Simulation summary

With PBE, we obtain for ordered AlP0.5As0.5 in Cm a lowest optical phonon at the zone centre (negative if imaginary) of 80.62 cm⁻¹, a mean electronic relative permittivity of 8.813 and a long-wavelength refractive index (mean over directions) of 2.969.